First-principles data

glassy Hf₀.₅₅Al₀.₄₅O₁.₄₇₄N₀.₂₀₁ | r2SCAN+rVV10 (remark: a learned potential made the glass) | dens. 7.168 g cm⁻³ | elastic modulus 147 GPa | ⟨CN_cation⟩ 5.39 | bond length (mean) 1.999 Å | formation energy -3.24 eV atom⁻¹
glassy 64.5Al₂O₃·22.4Li₂O·13.1SiO₂ | r2SCAN (remark: a learned potential made the glass) | static k value 7.70
glassy 65B₂O₃·35Al₂O₃ | r2SCAN with HSE06's shift (remark: a learned potential made the glass) | calculated Tauc gap 6.99 eV | index of refraction at 633 nm 1.518
glassy Ge₂₅As₁₄Se₆₁ | r2SCAN (remark: a learned potential made the glass) | static k value 9.71